Relaxed structures from a DFT study of Si on As's site at the Al core of the 90° Shockley partial in AlAs (F-43m)

They can include metastable forms and reference structures, such as a clean host or a free molecule. Learned potentials proposed many of the starting structures, and made any amorphous part.

The defect in the dipole's cell (Al288As287Si, charge -1), relaxed in r2SCAN:
576
Lattice="19.6482 -19.728 0.0167 22.0094 19.728 -0.0284 0 0 16.0645" pbc="T T T"
Al 22.733 -16.025 0.011
As 15.679 -13.555 0.01
Al 18.009 -12.733 0.01
As 10.99 -10.261 0.023
As 17.979 -10.27 0.007
Al 20.303 -9.449 0.005
As 20.341 -6.986 0.006
As 27.228 -7.004 0.002
Al 22.66 -6.159 0.003
Al 29.537 -6.22 0.023
Al 8.613 -6.115 0.018
As 36.275 -3.799 -0.007
As 8.523 -3.661 0.017
As 22.793 -3.695 0
As 29.602 -3.749 0.019
Al 3.816 -2.859 0.009
Al 18.208 -2.86 0.001
As 18.577 -0.421 -0.004
Al 1.101 0.417 0.013
Al 7.939 0.407 0.036
As 35.472 2.834 0.01
As 21.2 2.879 -0.004
Al 16.645 3.736 -0.001
Al 23.523 3.715 -0.006
Al 37.798 3.711 -0.014
As 30.652 6.121 0.039
As 16.767 6.195 0.007
As 23.637 6.175 0
Al 19.045 7.005 0.001
Al 25.963 6.993 0.006
Al 32.989 6.98 0.005
As 12.153 9.413 -0.011
As 19.072 9.459 0.007
As 26.001 9.456 0.001
Al 14.455 10.206 0.028
Al 21.367 10.286 -0.003
Al 28.327 10.286 0.012
As 21.325 12.747 -0.007
As 28.301 12.75 -0.006
Al 16.717 13.477 -0.002
Al 23.631 13.571 -0.011
As 23.512 16.03 -0.024
Al 18.881 16.828 -0.023
As 3.436 -0.414 0.071
Al 30.635 3.639 0.1
As 14.428 12.658 0.074
Al 31.918 -3.022 0.231
Al 14.015 0.65 0.254
As 32.473 -0.612 0.742
Al 11.683 0.603 1.356
As 34.776 -0.617 1.752
As 12.262 -3.572 1.861
As 28.85 -0.472 1.944
Al 24.371 0.431 1.935
As 10.966 2.922 1.932
Al 13.259 3.772 1.919
As 16.974 -16.842 2.013
Al 19.291 -16.014 2.017
As 19.174 -13.558 2.015
As 26.067 -13.527 1.989
Al 14.479 -12.756 2.02
Al 21.488 -12.737 2.013
As 14.476 -10.276 2.014
As 21.452 -10.277 2.01
As 28.337 -10.282 1.996
Al 30.654 -9.532 2.008
Al 9.829 -9.391 2.035
Al 16.815 -9.445 2.017
Al 23.76 -9.45 2.01
As 30.641 -7.093 2.015
As 16.858 -6.979 2.021
As 23.789 -6.991 2.008
As 9.843 -6.901 2.023
Al 19.195 -6.156 2.014
Al 26.098 -6.187 2.006
Al 12.195 -6.051 1.954
As 5.032 -3.666 2.026
As 19.331 -3.695 2.018
As 26.196 -3.722 2.001
Al 35.148 -3.051 2.018
Al 21.669 -2.856 2.004
Al 28.501 -2.933 2.017
Al 14.708 -2.815 1.992
As 22.023 -0.407 1.986
Al 17.534 0.421 2.034
Al 39.319 0.433 1.969
As 4.225 2.87 1.998
As 17.784 2.874 2.006
As 24.699 2.881 1.992
Al 34.197 3.591 2.021
Al 20.072 3.701 2.015
Al 27.06 3.686 2.003
Al 6.492 3.752 1.961
As 34.149 6.087 2.003
As 13.286 6.227 2.017
As 20.181 6.164 2.009
As 27.143 6.155 2.009
Al 8.722 7.001 1.954
Al 15.594 6.97 2.003
Al 22.483 6.999 2.009
As 15.61 9.423 2.032
As 22.523 9.463 2.008
As 29.516 9.454 2.021
Al 17.902 10.246 2.014
Al 24.837 10.293 2.008
As 17.865 12.704 2.017
As 24.811 12.758 2.001
Al 20.154 13.546 2.002
Al 27.132 13.599 2.005
As 20.036 16.006 1.987
Al 22.324 16.85 1.983
As 21.986 19.305 1.984
Al 32.932 -6.315 2.123
Al 7.362 -2.786 2.059
As 15.271 -0.437 2.076
Al 4.648 0.425 2.053
Al 29.486 6.969 2.05
As 7.026 -0.339 2.177
As 31.765 2.786 2.155
As 32.89 -3.875 2.266
Al 31.08 0.414 2.477
As 11.795 -0.387 3.684
Al 11.21 -2.751 3.932
As 38.112 -0.424 3.918
Al 27.702 0.419 3.9
Al 35.736 0.418 3.888
Al 9.866 3.774 3.94
As 20.44 -16.852 4.022
Al 22.745 -16.025 4.025
As 15.677 -13.564 4.022
As 22.629 -13.568 4.02
Al 18.007 -12.739 4.021
Al 24.931 -12.746 4.012
As 10.992 -10.271 4.035
As 17.981 -10.278 4.019
As 24.885 -10.292 4.015
Al 20.304 -9.455 4.018
Al 27.19 -9.5 4.007
Al 13.318 -9.395 4.014
As 27.184 -7.057 4.014
As 20.344 -6.994 4.016
As 13.339 -6.909 3.994
Al 29.499 -6.343 4.023
Al 22.659 -6.161 4.014
Al 15.702 -6.124 4.03
Al 8.686 -5.999 4.035
As 29.491 -3.92 4.008
As 36.281 -3.775 4.049
As 15.808 -3.664 4.04
As 22.787 -3.702 4.01
As 8.716 -3.487 4.04
Al 3.794 -2.871 4.024
Al 25.103 -2.877 4.005
Al 18.186 -2.848 4.023
As 3.442 -0.419 4.015
As 25.403 -0.42 3.976
Al 1.124 0.422 3.997
Al 14.096 0.399 4.039
Al 20.919 0.424 4.029
As 28.215 2.843 4.033
As 14.314 2.868 3.967
As 21.223 2.876 4.017
As 35.45 2.861 4.009
As 7.556 3.016 4
Al 16.614 3.672 3.996
Al 23.543 3.712 4.008
Al 37.794 3.703 3.986
As 16.717 6.139 4.016
As 9.856 6.225 3.961
As 23.652 6.177 4.012
Al 12.155 7.015 4.005
Al 19.016 6.963 4.012
Al 25.977 7.005 4.015
Al 32.991 6.967 4.019
As 19.051 9.425 4.018
As 12.144 9.456 4.022
As 26.024 9.478 4.013
Al 14.461 10.199 4.045
Al 21.35 10.266 4.014
Al 28.354 10.326 4.022
As 21.313 12.728 4.009
As 28.361 12.812 4.008
Al 16.718 13.493 4.032
Al 23.619 13.559 4.005
As 23.496 16.017 3.993
Al 18.878 16.849 3.985
As 18.581 -0.408 4.078
As 30.649 6.114 4.082
As 14.445 12.639 4.091
Al 30.621 3.632 4.15
Al 31.702 -3.047 4.269
Al 8.05 0.619 4.271
As 31.191 -0.626 4.8
Al 10.37 0.604 5.386
As 28.876 -0.617 5.781
As 34.805 -0.481 5.928
Al 39.299 0.421 5.936
As 10.976 2.939 5.936
As 16.954 -16.852 6.024
Al 19.277 -16.026 6.029
As 19.165 -13.567 6.031
As 26.06 -13.524 6.038
Al 14.514 -12.719 6.031
Al 21.481 -12.746 6.029
As 14.493 -10.25 6.019
As 21.443 -10.286 6.028
As 28.336 -10.278 6.018
Al 23.751 -9.46 6.02
Al 30.645 -9.504 6.046
Al 9.83 -9.396 6.043
Al 16.83 -9.44 6.027
As 16.873 -6.982 6.023
As 23.774 -7.005 6.024
As 9.843 -6.906 6.039
Al 19.206 -6.159 6.025
Al 26.083 -6.216 6.024
Al 12.193 -6.056 6.024
As 26.157 -3.762 6.021
As 5.007 -3.699 6.024
As 19.343 -3.702 6.019
As 12.253 -3.573 6.026
Al 28.464 -3.038 6.005
Al 21.678 -2.864 6.021
Al 35.123 -2.948 6.038
Al 7.323 -2.804 6.029
As 22.043 -0.417 6.028
Al 24.356 0.442 6.005
As 4.21 2.874 6.025
As 17.745 2.866 6.018
As 24.687 2.89 6.022
Al 13.271 3.718 5.979
Al 20.058 3.69 6.015
Al 27.035 3.709 6.02
Al 6.485 3.753 6.031
As 13.286 6.176 6.002
As 20.17 6.155 6.021
As 27.134 6.172 6.029
As 34.197 6.165 6.026
Al 8.717 7 5.977
Al 15.59 6.959 6.026
Al 22.48 6.987 6.018
As 22.517 9.451 6.021
As 29.511 9.468 6.036
Al 17.903 10.23 6.027
Al 24.833 10.278 6.02
As 17.874 12.684 6.028
As 24.799 12.74 6.012
Al 20.155 13.549 6.015
Al 27.119 13.575 6.01
As 20.035 16.015 5.997
Al 22.325 16.856 5.998
As 22.001 19.315 5.972
As 30.637 -7.063 6.055
Al 32.94 -6.305 6.11
Al 14.67 -2.791 6.062
As 6.748 -0.408 6.101
Al 4.476 0.413 6.062
Al 17.38 0.419 6.072
Al 34.274 3.701 6.052
Al 29.475 6.991 6.066
As 15.606 9.412 6.052
As 32.906 -3.862 6.198
As 14.995 -0.348 6.188
As 31.944 2.836 6.174
Al 32.592 0.456 6.488
As 10.221 -0.403 7.686
Al 10.841 -2.78 7.938
Al 27.942 0.423 7.916
Al 35.96 0.399 7.889
Al 9.883 3.764 7.949
As 20.426 -16.855 8.04
Al 22.728 -16.025 8.043
As 15.679 -13.556 8.042
As 22.63 -13.562 8.039
Al 18.009 -12.735 8.042
Al 24.921 -12.702 8.031
As 17.981 -10.274 8.039
As 24.895 -10.251 8.032
Al 20.304 -9.45 8.037
Al 27.207 -9.459 8.024
Al 13.327 -9.423 8.033
As 13.37 -6.952 8.01
As 20.343 -6.988 8.037
As 27.227 -7.001 8.034
Al 22.661 -6.161 8.035
Al 8.612 -6.119 8.05
Al 15.722 -6.146 8.032
As 36.274 -3.8 8.025
As 8.518 -3.665 8.05
As 15.856 -3.693 8.027
As 22.795 -3.697 8.032
Al 3.813 -2.862 8.042
Al 18.215 -2.867 8.033
Al 25.116 -2.864 8.024
As 18.586 -0.426 8.027
As 25.563 -0.417 7.953
As 38.262 -0.435 7.974
Al 1.098 0.416 8.045
Al 20.901 0.424 8.015
As 35.472 2.834 8.042
As 7.623 2.879 8.01
As 21.2 2.876 8.028
As 28.249 2.863 8.005
As 14.403 3.014 8.016
Al 23.525 3.715 8.026
Al 37.798 3.71 8.018
Al 16.688 3.75 8.032
As 9.851 6.21 7.982
As 16.751 6.195 8.039
As 23.636 6.174 8.032
Al 12.161 6.975 8.011
Al 19.045 6.996 8.033
Al 25.963 6.992 8.038
Al 32.99 6.979 8.037
As 12.151 9.42 8.022
As 19.064 9.451 8.039
As 26 9.455 8.033
Al 21.363 10.28 8.029
Al 28.326 10.285 8.045
As 21.321 12.741 8.025
As 28.299 12.749 8.027
Al 16.717 13.477 8.03
Al 23.628 13.568 8.021
As 23.51 16.027 8.008
Al 18.881 16.827 8.01
As 10.99 -10.261 8.055
Al 29.535 -6.215 8.055
As 29.601 -3.746 8.051
As 3.433 -0.416 8.102
Al 7.93 0.403 8.07
Al 30.637 3.639 8.132
As 30.653 6.121 8.072
Al 14.454 10.208 8.061
As 14.427 12.658 8.106
Al 31.918 -3.021 8.263
Al 13.981 0.615 8.285
As 32.473 -0.611 8.775
Al 11.654 0.609 9.396
As 34.777 -0.617 9.784
As 12.263 -3.573 9.892
As 16.973 -16.843 10.045
Al 19.289 -16.015 10.05
As 19.173 -13.558 10.048
As 26.062 -13.525 10.021
Al 21.487 -12.737 10.046
As 14.477 -10.277 10.046
As 21.452 -10.278 10.044
As 28.334 -10.276 10.028
Al 30.65 -9.526 10.041
Al 16.817 -9.449 10.048
Al 23.759 -9.45 10.044
As 30.639 -7.088 10.047
As 16.861 -6.984 10.05
As 23.789 -6.991 10.042
Al 19.197 -6.159 10.046
Al 26.098 -6.187 10.04
Al 12.196 -6.054 9.986
As 26.196 -3.722 10.034
Al 21.672 -2.859 10.036
Al 14.71 -2.814 10.018
As 28.85 -0.471 9.977
As 22.027 -0.409 10.019
Al 24.374 0.43 9.967
Al 39.318 0.432 10.001
As 4.218 2.869 10.028
As 10.965 2.935 9.95
As 17.769 2.87 10.042
As 24.703 2.88 10.022
Al 20.068 3.701 10.042
Al 27.063 3.685 10.034
Al 6.484 3.753 9.992
Al 13.238 3.787 10.004
As 34.149 6.087 10.036
As 13.291 6.228 10.038
As 20.177 6.163 10.043
As 27.143 6.155 10.041
Al 8.714 7.008 9.989
Al 22.483 6.998 10.042
As 22.52 9.462 10.04
Al 17.903 10.245 10.049
Al 24.836 10.291 10.04
As 17.864 12.703 10.049
As 24.809 12.756 10.033
Al 20.153 13.544 10.035
Al 27.131 13.597 10.037
As 20.035 16.005 10.019
Al 22.323 16.849 10.015
As 21.985 19.304 10.017
Al 14.48 -12.757 10.052
Al 9.83 -9.392 10.067
As 9.843 -6.901 10.056
As 5.029 -3.668 10.058
As 19.335 -3.698 10.05
Al 35.148 -3.05 10.05
Al 28.501 -2.932 10.051
Al 7.358 -2.788 10.092
As 15.274 -0.423 10.098
Al 4.642 0.424 10.085
Al 17.548 0.409 10.067
Al 34.197 3.591 10.054
Al 15.601 6.976 10.052
Al 29.487 6.969 10.083
As 15.609 9.425 10.065
As 29.516 9.453 10.054
Al 32.931 -6.314 10.156
As 7.019 -0.341 10.21
As 31.766 2.785 10.188
As 32.889 -3.874 10.298
Al 31.08 0.414 10.51
As 11.799 -0.383 11.71
Al 27.702 0.419 11.933
Al 35.736 0.418 11.92
Al 24.931 -12.746 12.048
As 24.885 -10.292 12.048
Al 27.19 -9.5 12.042
Al 13.318 -9.396 12.047
As 27.184 -7.057 12.048
As 13.34 -6.909 12.026
Al 22.659 -6.161 12.048
As 29.49 -3.92 12.041
As 22.787 -3.701 12.044
Al 25.103 -2.877 12.039
Al 11.209 -2.75 11.962
As 3.44 -0.42 12.048
As 25.403 -0.42 12.01
As 38.112 -0.424 11.951
Al 1.122 0.422 12.03
As 14.314 2.867 11.99
As 21.223 2.876 12.04
As 35.45 2.861 12.042
As 7.552 3.012 12.023
Al 23.543 3.712 12.033
Al 37.794 3.703 12.019
Al 9.856 3.784 11.979
As 9.855 6.232 11.988
As 23.652 6.177 12.043
Al 12.157 7.014 12.045
Al 25.977 7.005 12.046
As 12.145 9.456 12.045
As 26.024 9.478 12.044
Al 21.35 10.266 12.048
As 21.313 12.728 12.042
As 28.361 12.812 12.04
Al 23.619 13.559 12.038
As 23.496 16.017 12.025
Al 18.878 16.849 12.018
As 20.44 -16.852 12.055
Al 22.744 -16.025 12.059
As 15.677 -13.564 12.055
As 22.629 -13.568 12.053
Al 18.007 -12.739 12.054
As 10.992 -10.271 12.068
As 17.981 -10.278 12.053
Al 20.304 -9.455 12.051
As 20.344 -6.994 12.05
Al 29.499 -6.343 12.057
Al 15.703 -6.126 12.055
Al 8.686 -5.999 12.067
As 36.281 -3.775 12.081
As 15.812 -3.668 12.06
As 8.716 -3.486 12.071
Al 3.793 -2.871 12.057
Al 18.189 -2.848 12.054
As 18.581 -0.409 12.116
Al 14.101 0.398 12.078
Al 20.918 0.424 12.059
As 28.215 2.844 12.066
Al 16.615 3.672 12.051
As 16.717 6.139 12.057
As 30.649 6.114 12.114
Al 19.017 6.963 12.052
Al 32.991 6.967 12.051
As 19.051 9.425 12.052
Al 14.462 10.199 12.082
Al 28.354 10.327 12.053
As 14.445 12.639 12.123
Al 16.718 13.493 12.066
Al 30.621 3.632 12.183
Al 31.701 -3.047 12.302
Al 8.05 0.614 12.301
As 31.19 -0.626 12.834
Al 10.372 0.617 13.414
As 28.876 -0.617 13.814
Al 28.465 -3.039 14.038
As 34.805 -0.481 13.96
Al 24.353 0.443 14.037
Al 39.299 0.421 13.969
As 10.972 2.948 13.95
Al 20.062 3.689 14.042
As 13.282 6.169 14.023
Al 8.723 6.996 14.015
As 24.801 12.742 14.044
Al 20.155 13.551 14.048
Al 27.121 13.577 14.042
As 20.036 16.016 14.029
Al 22.326 16.857 14.031
As 22.001 19.316 14.005
As 16.955 -16.852 14.057
Al 19.279 -16.025 14.062
As 19.165 -13.566 14.065
As 26.064 -13.526 14.069
Al 14.514 -12.718 14.063
Al 21.481 -12.746 14.063
As 21.444 -10.285 14.062
As 28.338 -10.281 14.051
As 14.492 -10.249 14.052
Al 23.752 -9.46 14.054
Al 30.649 -9.511 14.078
Al 9.83 -9.395 14.075
Al 16.829 -9.438 14.059
As 30.639 -7.067 14.086
As 16.871 -6.979 14.054
As 23.774 -7.005 14.058
As 9.842 -6.905 14.071
Al 32.941 -6.306 14.143
Al 19.204 -6.156 14.057
Al 26.084 -6.216 14.058
Al 12.193 -6.053 14.054
As 26.157 -3.762 14.055
As 5.009 -3.697 14.056
As 19.34 -3.7 14.054
As 12.255 -3.571 14.054
Al 21.676 -2.862 14.054
Al 35.123 -2.948 14.07
Al 7.326 -2.801 14.063
Al 14.675 -2.794 14.083
As 6.749 -0.406 14.135
As 22.038 -0.415 14.061
Al 4.477 0.414 14.094
Al 17.366 0.43 14.107
As 4.214 2.875 14.056
As 17.762 2.869 14.053
As 24.684 2.891 14.052
Al 13.293 3.692 14.06
Al 27.032 3.709 14.052
Al 34.274 3.701 14.084
Al 6.492 3.751 14.062
As 20.174 6.155 14.056
As 27.134 6.172 14.061
As 34.196 6.165 14.058
Al 15.583 6.953 14.074
Al 22.48 6.989 14.05
Al 29.474 6.991 14.098
As 15.607 9.41 14.085
As 22.519 9.453 14.053
As 29.511 9.469 14.068
Al 17.902 10.231 14.062
Al 24.834 10.28 14.052
As 17.874 12.686 14.061
As 32.906 -3.862 14.23
As 14.995 -0.366 14.215
As 31.943 2.837 14.206
Al 32.592 0.456 14.52
As 10.23 -0.397 15.71
Al 27.94 0.423 15.949
Al 35.96 0.399 15.921
As 13.369 -6.95 16.042
Al 10.847 -2.771 15.967
As 25.561 -0.416 15.985
As 38.262 -0.435 16.007
Al 20.892 0.429 16.047
As 7.629 2.88 16.042
As 28.245 2.864 16.038
Si 14.41 2.996 16.046
Al 9.899 3.749 15.986
As 9.86 6.2 16.015
Al 12.174 6.964 16.042
As 20.43 -16.854 16.073
As 22.633 -13.562 16.071
Al 24.926 -12.704 16.063
As 24.898 -10.253 16.064
Al 27.211 -9.462 16.058
Al 13.326 -9.42 16.065
Al 15.721 -6.142 16.064
As 15.852 -3.692 16.059
Al 25.114 -2.863 16.057
